r2SCAN predicts that a Zn atom (neighbours O at 1.86, 1.87 and 1.89 Å; nearest metal Ga at 2.75 Å; 2.62 Å from the defect) at an O vacancy (charge +2; the missing O was bonded to 1 In and 2 Zn; nearest metals Zn at 2.6 Å, Zn at 2.7 Å, In at 3.1 Å, Zn at 3.5 Å and Ga at 3.6 Å) in amorphous InGaZnO4 (cooled at 270 K/ps) (remark: such values missed their lab check; a learned potential made the glass; includes a lasting rearrangement of the glass) has a C_Q (e²qQ/h) of ⁶⁷Zn of 49.5 MHz and a quadrupole asymmetry parameter η of 0.36.